We ran HSE06 hybrid DFT on Sb2Au2Sn in P3m1, #156 and found that its DOS within ~0.2 eV of EF is 0.394 states/eV per atom.